* WNbTiN3 in P-6: DFT (LDA) electronic DOS in a window of about ±0.2 eV centered on the Fermi energy 0.073 states/eV per atom
* Ga2O3 in Pbcn, +2% [001] uniaxial strain, lateral dimensions fixed: MACE-MPA-0 (machine-learned potential) strain energy 3.690 meV atom⁻¹, uniaxial normal stress (compression negative) 5.842 GPa
* Pd3GeSi2 in P4/mmm: DFT (PBEsol) calculated bandgap energy 0.00 eV
* TeSe2 in Cmmm: DFT (LDA) electronic DOS in a window of about ±0.2 eV centered on the Fermi energy 0.643 states/eV per atom, mean Fermi speed 4.289 10⁵ m/s
* ordered Sc0.5Ga0.25Al0.25N in P4/mmm: HLE16 (remark: doubtful) average high-frequency dielectric constant 9.120, static refractive index n(0) averaged over directions 3.020
* Ga2Zn2LaSr in P-3m1: DFT (PBEsol) room-temperature resistivity 50.1 micro-ohm cm
* Sr3CaBa2F6 in C2/m: DFT (PBEsol) longitudinal wave velocity of the polycrystalline aggregate 4.032 km/s, polycrystalline transverse sound velocity 2.088 km/s, elastic Debye temperature θ_D 236.9 K
* Hg2Ge2P3As in C2: hybrid DFT (HSE06) electron effective mass 0.04 m0
* NbTiSe4 in P-3m1: rev-vdW-DF2 calculated bandgap energy 0.00 eV
* ZnO in I4/m: B3LYP calculated bandgap energy 3.02 eV [experimental value: ZnO (wurtzite, P63mc): band gap 3.37 eV]
* CuNi2Zr in I4/mmm: DFT (LDA) cell volume per atom 12.7 Å³ per atom
* MoV2Si in P42/mmc: DFT (PBEsol) electronic DOS in a window of about ±0.2 eV centered on the Fermi energy 0.689 states/eV per atom, arithmetic mean of the Voigt and Reuss shear moduli 126.9 GPa, polycrystalline Young's modulus (Hill) 321.6 GPa, elastic stiffness constant C11 418.0 GPa, elastic stiffness constant C12 138.3 GPa, elastic stiffness constant C13 132.0 GPa
* Nb4AlGeC2 in P-6m2: DFT (LDA) electronic DOS in a window of about ±0.2 eV centered on the Fermi energy 0.387 states/eV per atom
* NiIr3Co in Cm: DFT (PBEsol) mixing energy relative to Ir4Ni and Co4Ni in the I4/m structure 2.334 meV atom⁻¹, Poisson's ratio (Voigt–Reuss–Hill average) 0.269, longitudinal wave velocity of the polycrystalline aggregate 5.462 km/s, polycrystalline transverse sound velocity 3.068 km/s, elastic Debye temperature θ_D 436.4 K
* Fe5Ni in P2/m: BEEF-vdW electronic DOS in a window of about ±0.2 eV centered on the Fermi energy 0.927 states/eV per atom, spin polarization near E_F -54.95 %, largest single-site spin moment (m_max) 2.590 Bohr magnetons
* RuIr in I41/amd: rev-vdW-DF2 electronic DOS in a window of about ±0.2 eV centered on the Fermi energy 0.964 states/eV per atom, mean Fermi speed 6.306 10⁵ m/s
* Cs2Na2SeIBr in I4mm: MACE-MPA-0 (machine-learned potential) arithmetic mean of the Voigt and Reuss shear moduli 4.12 GPa, polycrystalline Young's modulus (Hill) 10.57 GPa, elastic stiffness constant C11 27.55 GPa, elastic stiffness constant C12 6.53 GPa, elastic stiffness constant C13 4.80 GPa, elastic stiffness constant C33 5.91 GPa
* AlIr2Nb in Fm-3m: vdW-DF3-opt1 calculated bandgap energy 0.00 eV
* TiHf2Se6 in R-3, (0001) plane strained biaxially by +3%, remaining dimensions unchanged: optB88-vdW calculated lowest direct band-gap energy E_dir 0.538 eV
* LiMgPtP in F-43m: PET-MAD-S 1.6 (machine-learned potential) E_f -0.63 eV per atom
* AlMg3Ba2 in R-3m: SevenNet-0 (machine-learned potential) elastic stiffness constant C44 13.04 GPa, Poisson's ratio (Voigt–Reuss–Hill average) 0.290, longitudinal wave velocity of the polycrystalline aggregate 3.540 km/s, polycrystalline transverse sound velocity 1.926 km/s, elastic Debye temperature θ_D 203.4 K
* HgRb2Se2 in I4/mmm, at the lattice parameters of K2HgSe2: sX-LDA calculated bandgap energy 1.99 eV
* Ti5Ru in Cmmm: DFT (r2SCAN) (remark: without LO-TO splitting) highest optical phonon frequency at Γ 264 cm⁻¹
* PbHf2C MAX phase: DFT (PBEsol) cell volume per atom 17.6 Å³ per atom
* CsOsF6 in R-3: DFT (r2SCAN) (remark: without LO-TO splitting) highest optical phonon frequency at Γ 675 cm⁻¹
* ZnAg2Sc3 in P4/mmm: MS-PBEl electronic DOS in a window of about ±0.2 eV centered on the Fermi energy 0.708 states/eV per atom
* CaZn3SeTe3 in R3m: AK13 calculated lowest direct band-gap energy E_dir 2.483 eV
* PtB in I4/mmm: DFT (r2SCAN) cell parameter a 3.817 Å, c-axis length 7.508 Å, D_calc 12.50 g/cm3, mean nearest-neighbour distance 1.937 Å [experimental value: PtB (hexagonal, P63/mmc): density 17.25 g/cm³ (theoretical density)]
* AlZr5 in Cmmm, at the lattice parameters of Zr5In: hybrid DFT (HSE06) minimum optical phonon frequency ω_min at the Γ point (imaginary modes negative) 103.6 cm⁻¹
* ordered NbS0.5Se1.5 in P3m1: rVV10 (remark: without LO-TO splitting) highest optical phonon frequency at Γ 345 cm⁻¹
* ScLiTe2 in R-3m: PET-MAD-S 1.6 (machine-learned potential) minimum optical phonon frequency ω_min at the Γ point (imaginary modes negative) 90.84 cm⁻¹
* Ga4PAs2Bi in Amm2: DFT (PBEsol) cell volume per atom 24.1 Å³ per atom